Calculated properties

[PBEsol] aluminum nitride [P6_3mc], ordered Be-for-Al substitution (1 per 8 Al sites), wurtzite structure, neutral Al7BeN8 cell of symmetry P3m1: lattice constant a_avg expressed for the parent unit cell = 3.097 Å, c_avg (host-cell basis) = 4.901 Å
[RPBE] GaAs [F-43m], ordered alloy with C on 1 of 8 As sites, neutral Ga8As7C cell of symmetry F-43m: lattice constant a_avg expressed for the parent unit cell = 5.656 Å
[r2SCAN] silicon [Fd-3m], ordered C-for-Si substitution (1 per 8 Si sites), neutral Si7C cell of symmetry P-43m: lattice constant a_avg expressed for the parent unit cell = 5.169 Å, ΔV per C atom vs. the undoped host = -22.9 Å3
[r2SCAN] germanium [Fd-3m], ordered Mg-for-Ge substitution (1 per 16 Ge sites), neutral Ge15Mg cell of symmetry F-43m: lattice constant a_avg expressed for the parent unit cell = 5.734 Å, ΔV per Mg atom vs. the undoped host = 9.9 Å3
[PBEsol] indium phosphide [F-43m], ordered S-for-P substitution (1 per 8 P sites), neutral In8P7S cell of symmetry F-43m: lattice constant a_avg expressed for the parent unit cell = 5.912 Å
[RPBE] GaN [P63mc], ordered alloy with In on 1 of 2 Ga sites, wurtzite structure, neutral GaInN2 cell of symmetry P3m1, In fills whole (0001) planes: lattice constant a_avg expressed for the parent unit cell = 3.426 Å, c_avg (host-cell basis) = 5.601 Å